First-principles data

Crystal	Space group	Functional	Theoretical density [g/cm3]	E_hull (compound itself excluded from the hull) [meV/atom]	Cohesive energy (E_coh) [eV atom⁻¹]
BiCdO2Cl	P21/m	r²SCAN+rVV10	6.97	-7	3.61
RbNbB2O6	P-1, triclinic	r²SCAN	3.51	43	6.32